Task: estimate the r2SCAN result for La2YCo2 (C2/c).
Answer: 5d-projected electron count per La site in the occupied bands 2.4, mean energy of the filled lanthanum 5d states measured from the Fermi level -1.73 eV, 4f-projected electron count per La site in the occupied bands 0.2, mean energy of the filled lanthanum 4f states measured from the Fermi level -1.46 eV, 4d-projected electron count per Y site in the occupied bands 2.0 and mean energy of the filled yttrium 4d states measured from the Fermi level -1.38 eV

Q: What does r2SCAN give for La2Ni5Ir5 (Pmmm)?
A: The density of states at the Fermi energy including spin-orbit interaction is 0.80 per eV per atom and the cohesive energy per atom with spin-orbit coupling (SOC) is 5.64 eV atom⁻¹.

Task: estimate the r2SCAN result for RbZn4(BO3)3 (P2/c).
Answer: effective mass of electrons 0.48 m_e

Task: estimate the r2SCAN result for SrNiPt2Ga4 (R-3m).
Answer: ρλ figure of merit along the worst transport axis 51.9 ×10⁻¹⁶ Ω m²